Calculated properties

compound  space group  system  method  remark  result
Hf-doped rutile TiO2 (1 Hf replacing Ti in 8 formula units)  -  (110) film clamped to the lattice of IrO2, space group Imm2  r2SCAN+rVV10  not checked against measurements; functionals give different space groups; for one orientation of the dopants  share of O in the valence band edge 1; share of Ti in the conduction band edge 0.93; share of O in the conduction band edge 0.06
bare (11-20) face of AlN  -  neutral Ga atom on Al's site, cell area 1.07 nm²  HSE06-D3(BJ)//r2SCAN+rVV10  its k-points omit Γ, so the gap may be too wide  computed gap of the thin slab with its surface states (with Ga in the third atomic layer) 4.79 eV; highest occupied level of the slab (with Ga in the third atomic layer, relative to vacuum) -6.62 eV; lowest unoccupied level of the slab (with Ga in the third atomic layer, relative to vacuum) -1.83 eV; computed gap of the thin slab with its surface states (with Ga in the fourth atomic layer) 4.75 eV; highest occupied level of the slab (with Ga in the fourth atomic layer, relative to vacuum) -6.59 eV; lowest unoccupied level of the slab (with Ga in the fourth atomic layer, relative to vacuum) -1.83 eV
amorphous Ga2O3  -  O atom (bonded to 3 Ga; 2.83 Å from the defect) at interstitial H (charge -1; as H on metal; nearest metals Ga at 1.5 Å, Ga at 2.7 Å, Ga at 2.9 Å, Ga at 3.1 Å and Ga at 3.4 Å)  LAK on r2SCAN geometries  such values missed their lab check; a learned potential made the glass; usually not the lowest form at this charge  quadrupole coupling C_Q of ¹⁷O 5.18 MHz
Zr3As2  Pnma  r2SCAN structure, axes b < c < a  LAK + Boltzmann transport with a constant relaxation time  the same calculation in r2SCAN missed its lab check on Hall coefficients for a constant mean free path; a component's sign depends on the scattering that is assumed  ordinary weak-field Hall coefficient at 295 K (negative if electron-like) (field along a) -6.55 ×10⁻¹⁰ m³/C; ordinary weak-field Hall coefficient at 295 K (negative if electron-like) (field along b) -36.0 ×10⁻¹⁰ m³/C; ordinary weak-field Hall coefficient at 295 K (negative if electron-like) (field along c) 5.74 ×10⁻¹⁰ m³/C; ordinary weak-field Hall coefficient at 295 K (negative if electron-like) (averaged over directions) -12.3 ×10⁻¹⁰ m³/C
polar Pca2₁ HfO2 containing Mg on 3.12% of cation sites together with compensating O-site vacancies on 1.56% of O sites  -  (001) epitaxial film, biaxial strain of 0%, alloy modelled by one Hf31MgO63 SQS, spatially uniform switching via a tetragonal structure  LDA  the same calculation in r2SCAN+rVV10 missed its lab check; the tetragonal structure is distorted; real films switch at far lower fields  intrinsic coercive field from the path's steepest slope (forward) 16.6 MV/cm; intrinsic coercive field from the path's steepest slope (backward) 15.6 MV/cm
polycrystalline fcc Au interconnect with a 1 nm non-conducting liner  -  AR = 2 (depth/width), T = 295 K, fully diffuse walls (p = 0), grain size equal to line width  r2SCAN + a Boltzmann-Landauer line model  not checked against measurements; some of the line model's inputs missed their lab checks; the comparison may favor copper; the functionals differ widely on the bulk resistivity; the grain boundaries' resistance may not be converged; the grain boundaries' resistance may depend on the cell  ratio of its resistance to that of a Cu line with a 1 nm liner (10 nm wide trench) 1.36; ratio of its resistance to that of a Cu line with a 1 nm liner (20 nm wide trench) 1.41; ratio of its resistance to that of a Cu line with a 1 nm liner (50 nm wide trench) 1.51
As_2O≡Ga• centre near the interface of Al2O3 on Ga-terminated GaAs(001)  -  0.5 Å into the GaAs from interface 2, the lower cation-terminated (001) face of GaAs against Al2O3, total charge +1, reaction: Ga-H + H in a bond of the channel → bare Ga + H2  HISS + transition-state theory with a kT/h prefactor  one path at one site in one model; the bonds that change differ from those named; the reactants have a lower arrangement; not checked against measurements  log10 of the zero-point-corrected forward rate per second (at 125 °C) 2.7; log10 of the zero-point-corrected forward rate per second (at 400 °C) 7.1
gas-phase DEA reaction AsH(NH2) + e⁻ → As(NH2)⁻ + H  -  -  B2GP-PLYP-D3(BJ)//ωB97X-D3(BJ)  not checked against measurements  thermochemical threshold energy at 0 K 2.17 eV
reaction Ru(cymene)(chd)* + O* → Ru(cyclo[CH2CHCHCHCHCH])(cymene)* + OH* on Ru(0001)  -  chd: 1,3-cyclohexadiene, cymene: p-cymene  r2SCAN+rVV10//rev-vdW-DF2  this method puts whole depositions too far uphill  reaction energy (each species adsorbed separately) -2.04 eV
amorphous SiO2  -  one CH4 molecule, at one cell's lowest site, centred 3.01 Å from the nearest atom of the undisturbed glass, closest contact H to O 2.68 Å  r2SCAN on r2SCAN+rVV10 geometries  not checked against measurements; a learned potential made the glass  solution energy (from the free gas, negative if bound) -0.03 eV
SrTiO3-based perovskite alloy with 3 La on the Sr sublattice and 3 Al on the Ti sublattice per 8 formula units  -  space group P1, single quasi-random configuration, relaxed stress-free cell, referred to pseudocubic axes a ≤ b ≤ c  LDA  not checked against measurements  lattice constant a 3.798 Å; lattice constant b 3.799 Å; lattice constant c 3.844 Å; volume per formula unit 55.46 Å³; mean bond angle at the anions that join octahedra 169.9 degrees
clean NiSi(010) (Pnma setting, b the shortest axis)  -  surface Ni atom (bonded to H and 4 Si, and to Al of the adsorbate; 0.1 Å above the adsorbate-free surface's top heavy atom) beside reacted AlH3(NMe3) (split into C3H11AlN (on Ni and Si) and H (on Si)), at a coverage of 0.89/nm²  PBEsol ΔSCF on r2SCAN+rVV10 geometries  its lab check passed, but had no case like this; the thin slab distorts; the surface is metastable, as it has a lower form; other products may be lower  core-level Ni 2p3/2 binding-energy shift (relative to the substrate's own line) -0.16 eV
adsorbate-free Si(001)-(2×1)  -  reaction SiH3CH3(g) → SiH2CH3* + H* (dissociative adsorption; SiH2CH3 goes to the Si atom and H to the Ga atom) at the two atoms of one dimer (bare Si and bare Ga), 2.36 nm² supercell  RPBE//r2SCAN+rVV10  r2SCAN+rVV10 missed its lab check on barriers; a lower path may exist  activation barrier (from the adsorbed state) 0.66 eV; transition-state energy (relative to the separated reactants) 0.72 eV; reverse barrier 1.50 eV; overall barrier (largest rise from any state to a later one) 0.72 eV
B2 ZnCu  -  -  r2SCAN with spin–orbit coupling  not checked against measurements  ballistic conductance per area (across the (001) plane) 1.05 ×10¹⁵ S/m²; ballistic conductance per area (across the (110) plane) 1.03 ×10¹⁵ S/m²; ballistic conductance per area (across the (111) plane) 1.09 ×10¹⁵ S/m²; ballistic conductance per area (mean over all planes) 1.05 ×10¹⁵ S/m²
amorphous In-Ga-Zn oxide (In:Ga:Zn = 2:1:2)  -  In atom (bonded to 5 O; to 6 O without the defect; 2.54 Å from the defect) at an O vacancy (charge 0; the missing O was bonded to 3 In; nearest metals In at 1.8 Å, In at 1.9 Å, In at 2.5 Å, In at 3.2 Å and Zn at 3.5 Å)  HSE06 on r2SCAN geometries  such values missed their lab check, which had only other elements; a learned potential made the glass  quadrupole coupling C_Q of ¹¹⁵In -333 MHz
amorphous oxide with a metal composition of In:Ga:Zn = 10:1:1  -  In atom (bonded to 5 O; to 6 O without the defect; 2.29 Å from the defect) at an O vacancy (charge 0; the missing O was bonded to 4 In; nearest metals In at 1.9 Å, In at 2.1 Å, In at 2.3 Å, In at 2.3 Å and In at 3.4 Å)  LAK on r2SCAN geometries  such values missed their lab check, which had only other elements; a learned potential made the glass  quadrupole coupling C_Q of ¹¹⁵In 155 MHz